substitutional Mn on Ti sites at the (101) twin boundary in C54 TiSi2, 2.49 solute atoms per nm², axes named a < b < c / DFT-LDA (remark: the functionals differ on the solute's moment) / magnetic moment of the Mn solute 0.28 μB
Mn at the Σ17 (530)[001] symmetric tilt grain boundary in bcc Mo, substituting for Mo, 1.15 solute atoms per nm² / GGA-PBEsol (remark: the functionals differ on the solute's moment) / magnetic moment of the Mn solute 1.38 μB